DFT results

In 3-atom cluster supported on TiN(111) with a complete O layer occupying the next layer of N sites, unreacted with the surface; r2SCAN+rVV10 (remark: this method missed its lab check; an idealized termination); energy of the heaped or upright form less the flat-lying form 1.22 eV
adsorbed copper cluster of 6 atoms on single-layer MoS2, unreacted with the surface; r2SCAN+rVV10 (remark: this method missed its lab check); energy of the heaped or upright form less the flat-lying form -0.26 eV
a 4-atom W cluster on fluorinated α-Al2O3(0001), with 15.3 bridging F per nm², unreacted with the surface; rev-vdW-DF2 (remark: the same calculation in r2SCAN+rVV10 missed its lab check; the flat form isn't level); energy of the heaped or upright form less the flat-lying form -0.10 eV
Mo_3/SiO2(101) (α-cristobalite, 4.9 Si-CH3 nm⁻²), unreacted with the surface; PBEsol (remark: the same calculation in r2SCAN+rVV10 missed its lab check; rests on an intact structure that is metastable against reacting with the surface); energy of the heaped or upright form less the flat-lying form -0.16 eV